F3 I1 Pd1 Tl2 (Amm2, orthorhombic), cell parameters taken from Cs2PdF3I | HSE06 hybrid DFT | calculated E_g (direct): 2.169 eV
C4MnNSe5 (C2/c) | r2SCANh | calculated E_g (direct): 1.688 eV